Computed values

Crystal & Symmetry & Case & Method & Remark & Fluorine adsorption energy ΔE_ads per adatom (referenced to ½ F2, negative if favorable, without zero-point correction) [eV] \\
\hline
cubic molybdenum & Im-3m, no. 229 & freestanding 1.12 nm thick membrane with (110) surface orientation, made, slab of 5 atomic layers, ordered F adlayer (7.1 atoms/nm²) on the top surface & PBEsol on rescaled r2SCAN geometries & not checked against measurements & -4.08 \\